Calculated properties

Compound; Symmetry; Theory; Result
Sn4P4IBr3; #1; GGA-PBEsol; average Br nearest-neighbor distance 2.788 Å
Cs4BiNbBr4Cl8; #12; GGA-PBE; "average Br nearest-neighbor distance 2.722 Å; average Cl nearest-neighbor distance 2.556 Å"
HfZrBr3Cl5; #1; PBE+D3(BJ); average Br nearest-neighbor distance 2.529 Å
HfZrBr8; #3; PBE+D3(BJ); average Br nearest-neighbor distance 2.561 Å
Rb3Ge3Br2ClI6; #8; GGA-PBEsol; "average Br nearest-neighbor distance 2.539 Å; average Cl nearest-neighbor distance 2.357 Å"
Cs2LiSbI4Br2; Pm; GGA-PBE; "average Br nearest-neighbor distance 2.559 Å; average I nearest-neighbor distance 2.935 Å"
Cs2LiSbI5Br; #6; GGA-PBE; "average Br nearest-neighbor distance 2.601 Å; average I nearest-neighbor distance 2.989 Å"